First-principles data

At the HSE06 on r²SCAN geometries level, the Si PKA in trisilicon tetranitride (β-Si₃N₄ structure, PKA coordinated by 4 N, 182-atom supercell, 0 K, recoil direction ~3° from [0001] and 31° from the direction to a bonded neighbor, impact parameter 0.1 Å with the Si atom 2.9 Å ahead, single trajectory at a PKA energy of 106 eV) (remark: not checked against measurements) shows a potential energy over the perfect crystal's (at the trajectory's highest frame) of 76.80 eV.
According to r²SCAN molecular dynamics, the Te PKA in diantimony tritelluride (tetradymite structure, site with 3 Sb neighbours, 140 atoms, T = 0 K, r2SCAN+rVV10 lattice, knock-on along [-0.48 1 -0.52 -0.01] at 46° to the closest bond direction, path passing 0.2 Å from the Te atom 4.3 Å ahead, one run, E_PKA = 14.3 eV) has a potential energy over the perfect crystal's (at 884.17 fs) of 6.34 eV.
At the r2SCAN meta-GGA level, the F PKA in aluminium trifluoride (α-AlF₃, 2 Al neighbours, 176-atom supercell at 0 K, PKA direction ≈3° from [1̄010], 78° from the closest bond direction, impact parameter 0.2 Å with the F atom 3.4 Å ahead, single trajectory at E_PKA = 20.6 eV) (remark: not checked against measurements) shows a potential energy over the perfect crystal's (at the trajectory's highest frame) of 14.32 eV.
At the PBEsol on r²SCAN geometries level, the S PKA in tungsten(IV) sulfide (2H, struck atom bonded to 3 W, 150-atom supercell, T = 0 K, r2SCAN+rVV10 lattice, kick direction near 3° off [0001], 47° from pointing at a bonded neighbour, straight-line path 0.2 Å from the S atom 3.1 Å in front, one run after a 35.7 eV kick) (remark: not checked against measurements; may be off, as a trajectory didn't conserve energy well) shows a potential energy over the perfect crystal's (at the trajectory's highest frame) of 27.83 eV.